{"formula": "Br₂ClGe₃I₆Rb₃", "sg": "Cm", "case": "+1.5% biaxial strain parallel to (001), zero out-of-plane strain", "xc": "PBEsol", "mean electron mass [electron masses]": 0.12}
{"formula": "strontium titanium tin oxide Sr₂TiSnO₆", "sg": "Pmm2", "case": "under 2.5 GPa", "xc": "r2SCAN+D3(BJ)-ATM", "remark": "doubtful", "mean electron mass [electron masses]": 0.95}
{"formula": "ordered BaZr₀.₅Ti₀.₅O₃", "sg": "P4/mmm", "xc": "PBE", "remark": "doubtful", "mean electron mass [electron masses]": 0.72}
{"formula": "K2SnGeCl6", "sg": "Pm", "xc": "r²SCAN", "mean electron mass [electron masses]": 1.71}
{"formula": "ordered Ba₀.₅Sr₀.₅TiO₃", "sg": "Pmm2", "case": "+2.25% strain along [100], no Poisson relaxation", "xc": "vdW-DF-cx", "mean electron mass [electron masses]": 0.59}
{"formula": "nitratine (NNaO₃)", "case": "under biaxial strain of +0.75% in the (11-20) plane", "xc": "PBE", "remark": "doubtful: the differences between the cells may be largely numerical noise or rounding", "mean electron mass [electron masses]": 2.43}
{"formula": "Hf3N4", "sg": "I-43d", "xc": "r²SCAN", "mean electron mass [electron masses]": 0.56}
{"formula": "Si3GeAs4SeO", "sg": "P1", "xc": "LDA", "mean electron mass [electron masses]": 0.54}
{"formula": "barium strontium zirconium oxide BaSr₂Zr₃O₉", "sg": "Cmmm", "xc": "PBE", "mean electron mass [electron masses]": 0.51}
{"formula": "akimotoite (MgO₃Si)", "case": "under biaxial strain of -2% in the (0001) plane", "xc": "mBJ", "mean electron mass [electron masses]": 0.44}
{"formula": "ordered CsSn₀.₅Ge₀.₅Br₃", "sg": "P4/m", "case": "under biaxial strain of +1.6% in the (100) plane", "xc": "PBEsol", "remark": "doubtful: the gap is so narrow that the bands may be inverted", "mean electron mass [electron masses]": 0.08}
{"formula": "BN", "sg": "P-6m2", "case": "+2% biaxial strain parallel to (0001), zero out-of-plane strain", "xc": "rev-vdW-DF2", "remark": "doubtful: the result may have an error that comes from the set-up or the analysis", "mean electron mass [electron masses]": 0.89}